DFT results

- YZr4N4 in I4/m, (001) surface, 9.1 Å film: hybrid DFT (HSE06) workfunction 2.30 eV
- (001) PtPd2Cu surface in No. 63, 7.6 Å film: DFT (r2SCAN) workfunction 5.25 eV